MACE-MPA-0 (machine-learned potential) predicts that CdHg5Te6 (C2) has a volume of 33.5 Å³/atom.
DFT-PBE gives AlCuPtRh (F-43m) a density of states within about 0.2 eV of the Fermi level of 0.748 states/eV per atom and a mean Fermi velocity of 3.746 10⁵ m/s.
In experiments on Pt (Fm-3m), the C44 is 76.5 GPa (fcc). DFT-PBEsol gives Pt an elastic constant C44 of 78.11 GPa.
DFT-HSE06 predicts that SSn3Te2 (P-3m1) (P-3m1 order with 33% unlike pairs) (remark: doubtful: the step to a band edge, which was taken from another method's bands, may not hold here) has a computed band gap of 0.15 eV.